Computed values

When the (100) surface of CsK2CdF5 (Immm) (8.7 Å film) is calculated with LDA (remark: doubtful: it includes the strain energy of another functional's geometry), the E_surf is 0.36 J/m^2.
We ran PBEsol on the CaRuNiSi2(1 0 0) surface (I-4m2) (slab thickness = 5.9 Å) and found that its E_surf is 1.88 J/m^2.